Calculated properties

r2SCAN gives a (0001) slab of intermetallic FeCo3Ni3 [P63/m] a work function Φ of 4.96 eV.
HSE06 predicts that Si3As4 [P-43m] has a calculated smallest direct gap of 1.02 eV.